Formula; Space group; Case; Method; Remark; Result
niobium disulphide; -; Se_S defect in a sheet, on 1 of 24 sublattice sites; r²SCAN; -; density of electronic states g(E) within roughly 0.4 eV on either side of the Fermi level 0.276 states/eV per atom
trigonal In2AlPAs2; No. 164; neutral V_As defect, supercell size: 24 atoms; TASK; -; density of electronic states g(E) within roughly 0.4 eV on either side of the Fermi level 0.229 states/eV per atom
tetragonal Ca2Pd4PAs3; No. 115; neutral Ca_i defect, supercell size: 40 atoms; optB88-vdW; -; density of electronic states g(E) within roughly 0.4 eV on either side of the Fermi level 0.381 states/eV per atom
D03-ordered triiron aluminide; -; Sc_Al defect, on 1 of 8 sublattice sites; r2SCAN+rVV10; -; "density of electronic states g(E) within roughly 0.4 eV on either side of the Fermi level 0.710 states/eV per atom; spin polarisation of the electronic states near the Fermi level -50.36 %; net spin magnetization integrated over the cell 59.17 μB; largest single-site spin moment (m_max) 2.709 μB"
hexagonal W2Cr2CN3; No. 187; B_C defect, on 1 of 4 sublattice sites; r2SCAN+SOC; -; density of electronic states g(E) within roughly 0.4 eV on either side of the Fermi level 0.527 states/eV per atom
hexagonal Ta6GeSe11; No. 189; small pair separation; SG4; -; density of electronic states g(E) within roughly 0.4 eV on either side of the Fermi level 0.667 states/eV per atom
monoclinic Mo2Re2S5Te3; No. 6; O_S defect (site 4 of 5), on 1 of 10 sublattice sites; HSE; -; density of electronic states g(E) within roughly 0.4 eV on either side of the Fermi level 0.327 states/eV per atom
cubic HfPd3; No. 221; -; LDA; doubtful: the average over energy may be far from the value at the Fermi level itself, and can even change the other way; density of electronic states g(E) within roughly 0.4 eV on either side of the Fermi level 0.650 states/eV per atom
Ti3TaAl4; C2/m; neutral Ti-on-Al antisite (site 2 of 2), 32-atom cell; optB88-vdW; -; density of electronic states g(E) within roughly 0.4 eV on either side of the Fermi level 0.800 states/eV per atom
monoclinic Ta2V4RhNi; No. 6; -; LAK; -; density of electronic states g(E) within roughly 0.4 eV on either side of the Fermi level 0.955 states/eV per atom
Ni3Ga7; Im-3m; neutral Ni interstitial, 40-atom cell; SOGGA; -; density of electronic states g(E) within roughly 0.4 eV on either side of the Fermi level 0.289 states/eV per atom
monoclinic NbRu6Al5; No. 12; Pb_Al defect (site 3 of 3), on 1 of 10 sublattice sites; HSE; -; density of electronic states g(E) within roughly 0.4 eV on either side of the Fermi level 0.380 states/eV per atom